Calculated properties

HSE06 on r2SCAN geometries predicts that a Zn atom (bonded to 4 O at 1.88 to 2.21 Å) in a-GaZnO (Ga:Zn = 1:1) (defect-free, quenched sample 3) (remark: such values missed their lab check; a learned potential made the glass) has a quadrupole coupling C_Q of ⁶⁷Zn of -39.6 MHz.

r2SCAN on HSE06 geometries predicts that a pair made of substitutional B on the Al site and a vacant Al site in wurtzite aluminum nitride (charge -1, spin 1, about C1 symmetry, nucleus: Al with 4 N at 1.87 to 1.95 Å, 1.95 Å from the atom with the most spin) has a net spin on the atom (in its Voronoi cell) of 0.000 electrons.

binary-encounter-Bethe (BEB) theory on G0W0 levels//ωB97X-D3(BJ) predicts that gaseous InBr3(NHMe2) (name: tribromo(dimethylamine)indium) (remark: not checked against measurements) has an electron energy at the peak of the ionization cross section of 67 eV.

DFT-PBEsol gives the band of the C-C stretch of CH3 bonded to C (mixed with the rock of CH3 bonded to C; the higher in wavenumber of 2 such; one mode per cell) at the reacting site after the step Si-H* + Hf(NEtMe)4 → Si-NEtMe* + HfH(NEtMe)3 on H-terminated Si(100)-(2×1) (one H per dimer atom) (1.2 nm² cell) (remark: not checked against measurements; the product may have lower forms; rough, from few k-points) an infrared intensity (per cell, summed over both in-plane directions) of 1.1 km/mol.

HSE06 on r2SCAN+rVV10 geometries gives Pca2₁ Hf0.75Zr0.25O2 with 6.25% Sr on cation sites, compensated by vacancies on 3.12% of O sites (stress-free, one quasi-random Hf23Zr7Sr2O62 cell, uniform polarization reversal with the polar and spacer layers swapping roles) (remark: the band's highest image may be no saddle) a computed band gap (at the transition state) of 5.31 eV.

RPBE on rescaled rev-vdW-DF2 geometries predicts that Ru(10-11) with subsurface interstitial S (1.5 S atoms/nm², most stable site 2.15 to 4.3 Å deep) (remark: the same calculation in rev-vdW-DF2 missed its lab check on pure metals; a host atom moved far off its site) has an absorption energy (S taken from gaseous H2S minus H2, negative if exothermic) of 2.89 eV and an energy relative to S on the surface of 5.44 eV.

DD-PBE0 on HSE06 geometries predicts that a pair made of substitutional Al on the Zn site and substitutional Li on the Zn site in IGZO (P2/m) (Ga and Zn ordered in rows, charge +1, spin 1/2, about C1 symmetry, nucleus: In with 6 O at 2.15 to 2.26 Å, 3.12 Å from the atom with the most spin) (remark: the isotropic part lacks core polarization) has an isotropic ¹¹⁵In hyperfine coupling a of -15.3 MHz and an axial ¹¹⁵In hyperfine coupling b (A∥ = a + 2b) of -0.53 MHz.

DFT-r2SCAN predicts that a pair made of substitutional Si on the Hf site and substitutional Ti on the Hf site in ferroelectric orthorhombic hafnium oxide (in its lowest form at each charge) (remark: the supercell may bias an open shell's anisotropy; not checked against measurements) has a lowest principal value of the elastic dipole (positive if it expands the crystal) (charge -1, Fermi level at the valence band top) of -14.9 eV, a middle principal value of the elastic dipole (positive if it expands the crystal) (charge -1, Fermi level at the valence band top) of -9.8 eV and a highest principal value of the elastic dipole (positive if it expands the crystal) (charge -1, Fermi level at the valence band top) of 5.1 eV.

RPBE gives substitutional Mn at the Σ5(310)[001] symmetric tilt grain boundary in fcc Cu (one Mn atom per 0.20 nm² of boundary, pulled along its normal at 0 K with the lateral lattice held, 40-site bicrystal 3.6 Å across at its narrowest with boundaries 12 Å apart, strain counted from the clean bicrystal's length, tension positive) a normal stress (at 0% strain) of -0.3 GPa, a normal stress (at 3% strain) of 3.7 GPa, a normal stress (at 6% strain) of 6.9 GPa, a normal stress (at 9% strain) of 9.7 GPa, a normal stress (at 12% strain) of 12.1 GPa and a normal stress (at 15% strain) of 13.8 GPa.

DFT-r2SCAN gives an O atom (bonded to 2 In and 2 Zn; 3.39 Å from the defect) at interstitial H (charge -1; as a hydroxyl; nearest metals Zn at 2.4 Å, Zn at 2.4 Å, Zn at 2.4 Å, Ga at 2.6 Å and In at 2.7 Å) in amorphous mixed oxide of indium, gallium and zinc in the atomic proportions 5:1:6 (remark: not checked against measurements; a learned potential made the glass; it may ionize in a larger cell; metals trap two of the electrons, and in HSE06 such forms are almost never as stable as charge +1; includes a lasting rearrangement of the glass; without the cell's charged background, about 0.2 eV higher per unit of positive charge; with the core hole its sign may differ) an initial-state O 1s binding-energy shift (relative to its element's mean in the defect-free film) of 0.57 eV and an initial-state O 1s binding-energy shift (relative to the same atom without the defect) of 0.34 eV.

RPBE//rev-vdW-DF2 predicts that the surface reaction Rh(CH3)(PF3)2(ads) + H(ads) → Rh(PF3)2(ads) + CH4(ads) on Rh(100) (remark: a bond is so stretched that an adsorbate may be little more than its pieces; the barrier may be far too high, as the path may not begin at the reactant's lowest pose) has an activation barrier from the separately adsorbed reactants of 0.53 eV.

r2SCAN+rVV10 gives initially unpassivated iridium (100) surface with fluorine adsorbed to an areal density of 10.2 atoms/nm² (1.18 nm² cell) a mean Bader charge (added F bonded to 2 Ir) of -0.57 e and a mean F-Ir bond length (added F bonded to 2 Ir) of 2.081 Å.